DFT results

With LAK on r²SCAN geometries, we obtain for Hf-doped GaAs (F-43m, 6.9×10²⁰ cm⁻³, 3.12% of Ga sites substituted) (periodic neutral impurities, r2SCAN lattice of the undoped host, spin-orbit coupling neglected) (remark: not checked against measurements) a total magnetization per dopant atom of 1 Bohr magnetons, a spin magnetic moment at the Hf site of 0.46 Bohr magnetons and a magnetization on the sites adjacent to Hf of -0.05 Bohr magnetons.